Calculated properties

## α-cristobalite SiO<sub>2</sub>(101) with 4.9 × 10¹⁴ NH<sub>2</sub> cm⁻², etch step (*O)2SiF2 + HCl(g) → (*O)SiClF2 + *OH (HCl breaking the Si-O back bond; once the site has reacted with 1 HF), 1.63 nm² cell
HSE06-D3(BJ)//r²SCAN+rVV10 with a CCSD(T) cluster correction results
remark: r2SCAN+rVV10 missed its lab check on barriers; a proton is already shared or passed in the adsorbed state; the surface is metastable, as it has a lower form
activation barrier (from the adsorbed state): 1.71 eV
overall barrier (largest rise from any state to a later one): 1.71 eV

## otherwise H-covered Ge(001)-2×1, reaction CH3* + H* → CH4(g) (recombinative desorption) at neighbouring atoms of two dimers in one row (Ge-CH3 and Ge-H), 2.56 nm² cell
HSE06-D3(BJ)//r²SCAN+rVV10 results
remark: r2SCAN+rVV10 missed its lab check on barriers
activation barrier: 2.64 eV
reverse barrier (from the adsorbed products): 1.51 eV

## Si(100)-(2×1) passivated with one I per dimer atom (two per dimer), etch step (*Si)2(*SiI)SiI + Br(g) → (*Si)2SiIBr + *SiI• (Br• breaking the Si-Si dimer bond), 1.18 nm² cell
HSE06-D3(BJ)//r²SCAN+rVV10 results
remark: this method missed its lab check on barriers; includes the strain of a crowded layer; semilocal DFT tends to lower or remove radicals' barriers
activation barrier (from the adsorbed state): 0.89 eV
reverse barrier (from an intermediate): 0.26 eV
overall barrier (largest rise from any state to a later one): 0.89 eV